Simulation summary

With r2SCAN+rVV10 on rescaled rev-vdW-DF2 geometries, we obtain for substitutional Ta at the Al site 2.1 Å below the Al/Co-terminated CoAl(110) surface (remark: the same calculation in rev-vdW-DF2 missed its lab check on pure metals; the slab may have a lower magnetic state) a substitution energy (Ta taken from solid Ta, Al returned to solid Al) of 0.43 eV and a segregation energy (from the like site 4.1 Å deep, negative if this site is favored) of -0.47 eV.
Calculations on the 180° domain boundary on (21$\bar{3}$0) in wurtzite Al$_{0.667}$Y$_{0.333}$N (an IDB* with a kink every 2½ cells, whose step moves those kinks, one random arrangement of 216 sites) with HSE06 on r2SCAN+rVV10 geometries (remark: not checked against measurements) yield a wall energy of 207 mJ/m².
Calculations on gaseous CH2FI (name: fluoroiodomethane) with PBE0-D3(BJ)//ωB97X-D3(BJ) yield a vertical ionization energy of 9.75 eV and an adiabatic ionization energy of 9.63 eV.
Calculations on an O atom (bonded to 3 In; 2.93 Å from the defect) at an O vacancy holding one H (charge +1; as H on metal; the missing O was bonded to 3 In; nearest metals In at 1.8 Å, In at 2.2 Å, In at 2.3 Å, In at 3.2 Å and In at 3.6 Å) in a-InGaZnO (In:Ga:Zn = 10:1:1) with r2SCAN meta-GGA (remark: not checked against measurements; a learned potential made the glass; without the cell's charged background, about 0.2 eV higher per unit of positive charge; with the core hole its sign may differ) yield an initial-state O 1s binding-energy shift (relative to its element's mean in the defect-free film) of 0.35 eV and an initial-state O 1s binding-energy shift (relative to the same atom without the defect) of 0.35 eV.
With GGA-PBEsol, we obtain for HfO$_{2}$ (polar orthorhombic Pca2₁) doped with Ca on 3.12% of the cation sublattice and charge-balanced by vacancies on 1.56% of O sites ((001) film at -2% biaxial strain, one quasi-random Hf31CaO63 cell, uniform polarization reversal with oxygen crossing the cation planes, through Pbcm) (remark: not checked against measurements) a switching barrier of 145.6 meV per formula unit, an energy of the reversed state relative to the start, with the dopants left in place of -0.2 meV per formula unit and a spontaneous polarization (half the charge switched along c) of 65.5 μC/cm².
Calculations on the reaction O-H* + AlMe2Cl → O-AlMeCl* + CH4 (first ligand exchange) on SiO$_{2}$(101) surface (α-cristobalite) bearing 4.9 OH/nm² as single silanols (1.63 nm² cell) with transition-state theory on ωB97M-V//r2SCAN+rVV10 with a CCSD(T) cluster correction (remark: r2SCAN+rVV10 missed its lab check on barriers) yield a log10 of the rate of crossing the barrier in s⁻¹ (from the gas at 1 Torr, per free site, 400 °C) of 4.6, a log10 of the rate constant of crossing the barrier in s⁻¹ (from the adsorbed state, 100 °C) of 3.3, a log10 of the rate constant of crossing the barrier in s⁻¹ (from the adsorbed state, 200 °C) of 5.4, a log10 of the rate constant of crossing the barrier in s⁻¹ (from the adsorbed state, 300 °C) of 6.8 and a log10 of the rate constant of crossing the barrier in s⁻¹ (from the adsorbed state, 400 °C) of 7.8.
With HSE06 hybrid DFT, we obtain for a Zn antisite on the In site in Ga1 In1 O4 Zn1 [P2/m, no. 10] (with its cations ordered, in its lowest form at each charge) (remark: the supercell may bias an open shell's anisotropy; not checked against measurements) a slope of the formation energy with tensile biaxial strain in the (001) plane (charge 0) of 95 meV/% and a slope of the formation energy with tensile strain under uniaxial stress along [100] (charge 0) of 15 meV/%.
With rev-vdW-DF2, we obtain for the reaction Ta((CH3)3CNH)N* → TaN* + (CH3)3CNH* on N-terminated ε-TaN(10-11) (remark: this method puts whole depositions too far uphill) a reaction energy (each species adsorbed separately) of -0.01 eV.
Calculations on the reaction Si-H + H2O → Si-OH + H2 of one molecule with one Si-H bond in hydrogenated amorphous silicon, with 10% H (modelled as H12Si108) (at one 1.5 Å bond picked for a low product, with the attacked Si bonded to 1 H and 3 Si, and the leaving H to 1 Si, in the product) with r2SCAN+rVV10 (remark: a learned potential made the glass) yield a Bader charge of the attacked Si of 0.97 e and a Bader charge of the molecule's O of -1.43 e.
With r2SCAN meta-GGA, we obtain for interstitial hydrogen in amorphous In$_{2}$O$_{3}$ (mean over sites, Fermi level at the conduction band minimum, against ½H2) (remark: a learned potential made the glass; not checked against measurements; some of its traps are shallow in r2SCAN, and may ionise in a larger cell) a formation energy (charge -1) of 0.97 eV.
Calculations on the initial uptake of MoCl5 after the inhibitor 3-hexyne (100 Pa; a full layer wherever it stays) on bare Cu(111) vs. a-SiO$_{2}$ (4.1 OH/nm²) (precursor at 10 Pa) with transition-state theory on optB88-vdW//r2SCAN+rVV10 (no better than guessing on published processes) (remark: r2SCAN+rVV10 missed its lab check on sticking probabilities; first steps on ideal surfaces, not a film's selectivity; one patch of a glass that a learned potential made; the slab has a lower form; this approach missed its lab check on selectivity; uptake on Cu(111) is rough; uptake on SiO2 may be too low) yield a log10 of the uptake rate on Cu(111) over that on SiO2 (250 °C) of 0.0, a log10 of the uptake rate on Cu(111) over that on SiO2 (400 °C) of 0.4 and a log10 of the uptake rate on Cu(111) over that on SiO2 (550 °C) of 0.3.
With r2SCAN+rVV10, we obtain for the reaction Ru(tmm)(CO)3 → Ru(tmm)(CO)2* + CO (Ru(tmm)(CO)3 = tricarbonyl(trimethylenemethane)ruthenium) at a full inhibitor layer of bis(dimethylamino)dimethylsilane (bound by SiMe2(NMe2)2 + H* → SiC4H12N* + C2H7N; 1.8 per nm²), less one molecule per cell, on amorphous Al$_{2}$O$_{3}$ with 7.2 OH/nm² (1.11 nm² cell) (remark: not checked against measurements; an unconfirmed saddle; one patch of a glass that a learned potential made; the slab has a lower form) a transition-state energy (relative to the separated reactants) of 0.85 eV, an activation barrier (from the adsorbed state) of 1.66 eV and a shift of the transition-state energy by the inhibitor (inhibited less uninhibited surface, each at its best site) of 0.07 eV.
Calculations on a trivalent silicon defect (neighbors: 2 Ge + 1 O) near the interface of Si-lattice-matched strained Si$_{0.75}$Ge$_{0.25}$(001) with a HfO$_{2}$-on-SiO$_{2}$ dielectric (0.4 Å into the Si0.75Ge0.25 from interface 4, the lower (001) face of Si0.75Ge0.25 against SiO2, total charge 0, reaction: among the atoms of Si• + H2S, a step that breaks Hf-S and forms Si-S and Hf-H) with HISS (remark: one path at one site in one model; not checked against measurements) yield a reaction energy (final less initial state) of 0.55 eV.
With GGA-PBEsol, we obtain for wz-AlN:Zn,Ti with 16.7% Zn and 16.7% Ti as percentages of all cation sites ((0001) film at +2% biaxial strain, one quasi-random Al32Zn8Ti8N48 cell) (remark: not checked against measurements) a longitudinal sound speed along c at open circuit of 8.28 km/s.
With r2SCAN meta-GGA, we obtain for interstitial Co in Nb [Im$\bar{3}$m, no. 229] a Bader charge of Co of -1.23 e, a magnetic moment of Co of 0.0 μB, a relaxation volume of 16.7 Å³ and a shortest Co-Nb distance of 2.19 Å.
Calculations on an SnS-type monolayer of SnS (at +2% strain along the zigzag axis with the other axis held, relaxed from a polar start) with DFT-LDA (remark: not checked against measurements; the polar form has no barrier to reversal; another form is lower than the polar one) yield a lattice constant along the armchair axis of 4.028 Å, a lattice constant along the zigzag axis of 4.081 Å, a thickness between its outer atomic planes of 2.81 Å, a polar displacement of the metals along the armchair axis of 0.128 Å, an in-plane 2D polarization of 120 pC/m and an effective charge of a metal atom over its polar displacement of 4.8 e.
Calculations on Mg at the coincidence-site-lattice (CSL) interface of Cu(111) and trigonal Ta$_{2}$N(0001) with Ta termination (one solute atom per 0.72 nm², matched at 13:9 surface cells, rotated by 13.9°, Ta2N strained by -1.2% and -1.2%) with RPBE (remark: the same calculation in r2SCAN missed its lab check; an idealized interface, with no sites tried inside the Ta2N; the conductor would break within itself first) yield a Rice-Wang change in the work of separation per solute atom (negative if embrittling) (solute on the Ta2N fracture surface) of 0.03 eV.
With transition-state theory on rev-vdW-DF2 with r2SCAN+rVV10's prefactor, we obtain for a single Mn atom adsorbed on clean TiN(100) (remark: the same calculation in r2SCAN+rVV10 missed its lab check on barriers) a rate per path of hopping in the easiest direction (25 °C) of 5.6e+07 s⁻¹, a rate per path of hopping in the easiest direction (100 °C) of 4.4e+08 s⁻¹, a rate per path of hopping in the easiest direction (250 °C) of 4.6e+09 s⁻¹ and a rate per path of hopping in the easiest direction (400 °C) of 1.7e+10 s⁻¹.
With PBE0-D3(BJ)//ωB97X-D3(BJ), we obtain for gaseous Si(SiH3)3 (name: tris(silyl)silicon) (remark: not checked against measurements) a vertical ionization energy of 7.85 eV, a vertical electron affinity of 1.62 eV, an adiabatic electron affinity of 2.39 eV and an anion vertical detachment energy of 3.21 eV.
With rev-vdW-DF2, we obtain for adsorbed Se atom (Se_ad) on free-standing monolayer 1T-HfSe$_{2}$ a most stable charge with Fermi level in mid gap of 0.00 e.
With PW6B95-D3(BJ)//ωB97X-D3(BJ), we obtain for the product complex of the gas-phase protolysis Al(CH3CH(CH3)O)(CH3)2 + HCl → Al(CH3)2Cl + CH3CH(CH3)OH (singlet) (remark: not checked against measurements) an enthalpy at 298 K relative to the separated reactants of -130.2 kJ/mol.
Calculations on a shorted capacitor of wurtzite Al0.67Sc0.33N (0001) between Si-ended NiSi2(111) electrodes (8 cation planes thick, ordered alloy with zigzag chains of the rarer cation, fluorite-type NiSi2 strained to fit the film, abrupt single-domain model, polarized from bottom to top, with one N moved from the film's outermost layer into the electrode at the bottom interface, one per 83 Å², neutral cell, planes counted from the interface that the polarization points away from) with r2SCAN+rVV10 (remark: not checked against measurements; an electrode reconstructed; the defect is spread over several sites) yield an out-of-plane polar cation-anion offset in cation plane 7 of 0.50 Å and an out-of-plane polar cation-anion offset in cation plane 8 of 0.55 Å.
With transition-state theory on rev-vdW-DF2//r2SCAN+rVV10, we obtain for the reaction N-[C2H6ClSi]* + Ru(EtCp)2 → N-Ru(EtCp)* + [C2H6ClSi]EtCp (Ru(EtCp)2 = bis(ethylcyclopentadienyl)ruthenium) at a full inhibitor layer of dichlorodimethylsilane (bound by SiMe2Cl2 + H* → SiC2H6Cl* + HCl; 2.6 per nm²) on a-Si$_{3}$N$_{4}$ with an areal density of 4.3 per nm² for NH$_{2}$ and 4.3 per nm² for NH (1.16 nm² cell, gas at 10 Pa) (remark: not checked against measurements; from a constrained structure, not a true saddle; its edge-sharing tetrahedra may be unusually reactive; one patch of a glass that a learned potential made; the slab has a lower form; with estimated vibrations) a log10 of the rate constant of the reaction from the adsorbed state in s⁻¹ (250 °C) of -45.9.
Calculations on migration of the B atom deeper into Ru at its (0001) surface (1.7 B atoms/nm², from its most stable site on the surface to that up to 2.15 Å deep) with RPBE + harmonic transition-state theory on rescaled rev-vdW-DF2 geometries and vibrations (remark: not checked against measurements) yield a log10 of the rate constant in s⁻¹ (200 °C) of -5.1, a log10 of the rate constant in s⁻¹ (300 °C) of -2.0 and a log10 of the rate constant in s⁻¹ (400 °C) of 0.2.